Computed values

When the gas-phase dissociation Zr(NMe2)3(O2CH) → Zr(NMe2)2(O2CH) + NMe2 is calculated with B2GP-PLYP-D3(BJ)//ωB97X-D3(BJ) (remark: not checked against measurements), the bond dissociation energy at 0 K is 3.93 eV. We ran PBE0-D3(BJ)//ωB97X-D3(BJ) on the gas-phase dissociation MnCp(CO)2(NCMe) → MnCp(CO)2 + MeCN (NCMe: acetonitrile) (remark: not checked against measurements; the double hybrid and the other functionals disagree; a ground state's spin is unsure) and found that its bond dissociation energy at 0 K is 1.08 eV. We ran ωB97M-V//ωB97X-D3(BJ) on the gas-phase dissociation Cr(CO)4(CNMe) → Cr(CO)3(CNMe) + CO (CNMe: methyl isocyanide) (remark: not checked against measurements) and found that its bond dissociation energy at 0 K is 1.53 eV. When WOCl₄(pyridine) → WCl₄(pyridine) + O• (gas phase) (py: pyridine) is calculated with B2GP-PLYP-D3(BJ)//ωB97X-D3(BJ) (remark: not checked against measurements), the bond dissociation energy at 0 K is 6.15 eV. When the gas-phase dissociation AsMe2(NiPr2) → AsMe2 + NiPr2 is calculated with ωB97M-V//ωB97X-D3(BJ) (remark: not checked against measurements), the bond dissociation energy at 0 K is 2.36 eV. When the gas-phase dissociation Sn(dmae)2 → Sn(dmae) + dmae (dmae: 2-dimethylaminoethoxo) is calculated with r2SCAN-D4//ωB97X-D3(BJ) (remark: not checked against measurements), the bond dissociation energy at 0 K is 3.67 eV. When the gas-phase dissociation Nb(O)H(OiPr)2 → Nb(O)H(OiPr) + OiPr is calculated with r2SCAN-D4//ωB97X-D3(BJ) (remark: not checked against measurements), the bond dissociation energy at 0 K is 4.85 eV. We ran CCSD(T)//ωB97X-D3(BJ) on the gas-phase dissociation Te(NHMe)(NEtMe) → Te(NHMe) + NEtMe (remark: not checked against measurements) and found that its bond dissociation energy at 0 K is 1.89 eV. When the gas-phase dissociation InBr3(NHMe2) → InBr2(NHMe2) + Br is calculated with CCSD(T)//ωB97X-D3(BJ) (remark: not checked against measurements), the bond dissociation energy at 0 K is 3.54 eV. We ran ωB97M-V//ωB97X-D3(BJ) on the gas-phase dissociation MnCp(CO)(OH2) → MnCp(OH2) + CO (remark: not checked against measurements; a ground state's spin is unsure) and found that its bond dissociation energy at 0 K is 0.75 eV. When the gas-phase dissociation Si(nBu)Cl3 → Si(nBu)Cl2 + Cl is calculated with CCSD(T)//ωB97X-D3(BJ) (remark: not checked against measurements), the bond dissociation energy at 0 K is 4.82 eV. When the gas-phase dissociation Zr(SiMe3)(OMe)3 → Zr(SiMe3)(OMe)2 + OCH3 is calculated with PBE0-D3(BJ)//ωB97X-D3(BJ) (remark: not checked against measurements), the bond dissociation energy at 0 K is 5.02 eV. We ran r2SCAN-D4//ωB97X-D3(BJ) on the gas-phase dissociation MoF5(hmds) → MoF5 + hmds (hmds: bis(trimethylsilyl)amido) (remark: not checked against measurements) and found that its bond dissociation energy at 0 K is 2.67 eV. When the gas-phase dissociation CoCp(C2Me2)(CO) → CoCp(CO) + MeC≡CMe (C2Me2: 2-butyne) is calculated with B2GP-PLYP-D3(BJ)//ωB97X-D3(BJ) (remark: not checked against measurements), the bond dissociation energy at 0 K is 1.86 eV. When the gas-phase dissociation TeH(NEt2) → TeH + NEt2 is calculated with PBE0-D3(BJ)//ωB97X-D3(BJ) (remark: not checked against measurements), the bond dissociation energy at 0 K is 1.56 eV. We ran r2SCAN-D4//ωB97X-D3(BJ) on the gas-phase dissociation LaH(NMe2)2 → LaH(NMe2) + NMe2 (remark: not checked against measurements) and found that its bond dissociation energy at 0 K is 3.33 eV. We ran ωB97M-V//ωB97X-D3(BJ) on the gas-phase dissociation Te(NH2)(NEt2) → Te(NH2) + NEt2 (remark: not checked against measurements) and found that its bond dissociation energy at 0 K is 1.78 eV. When the gas-phase dissociation BMe2(SiMe3) → BMe2 + SiMe3 is calculated with CCSD(T)//ωB97X-D3(BJ) (remark: not checked against measurements), the bond dissociation energy at 0 K is 3.66 eV. We ran r2SCAN-D4//ωB97X-D3(BJ) on the gas-phase dissociation LaEt2(OH) → LaEt(OH) + C2H5 (remark: not checked against measurements) and found that its bond dissociation energy at 0 K is 2.29 eV. We ran ωB97M-V//ωB97X-D3(BJ) on the gas-phase dissociation PdCl2(tmeda) → PdCl2 + tmeda (tmeda: tetramethylethylenediamine) (remark: not checked against measurements) and found that its bond dissociation energy at 0 K is 3.20 eV. When the gas-phase dissociation SeCl(NHtBu) → SeCl + NHtBu is calculated with ωB97M-V//ωB97X-D3(BJ) (remark: not checked against measurements), the bond dissociation energy at 0 K is 2.51 eV. We ran ωB97M-V//ωB97X-D3(BJ) on the gas-phase dissociation GaMe3(py) → GaMe3 + pyridine (py: pyridine) (remark: not checked against measurements) and found that its bond dissociation energy at 0 K is 0.76 eV. When the gas-phase dissociation Si(OMe)3(dmp) → Si(OMe)3 + dmp (dmp: 3-dimethylaminopropyl) is calculated with r2SCAN-D4//ωB97X-D3(BJ) (remark: not checked against measurements), the bond dissociation energy at 0 K is 3.65 eV. When the gas-phase dissociation Ti(NCO)(NMe2)3 → Ti(NCO)(NMe2)2 + NMe2 is calculated with PBE0-D3(BJ)//ωB97X-D3(BJ) (remark: not checked against measurements), the bond dissociation energy at 0 K is 3.26 eV.